DFT results

crystal	case	functional	remark	quadrupole coupling eQVzz/h of ⁹¹Zr [MHz]	field-gradient asymmetry η	net spin on the atom (in its Voronoi cell) [electrons]	net s spin on the atom (in its PAW sphere) [electrons]	net d spin on the atom (in its PAW sphere) [electrons]	net f spin on the atom (in its PAW sphere) [electrons]
m-zirconia	C_O center, charge +1, spin 1/2, on the O site with 3 Zr at a mean 2.09 Å, about C1 symmetry, nucleus: Zr with 6 O at 2.08 to 2.26 Å and 1 C at 2.29 Å, 2.29 Å from the atom with the most spin	DFT-HSE06	this charge is never the stable one	-54.4	0.45	0.012	0.002	0.006	0.001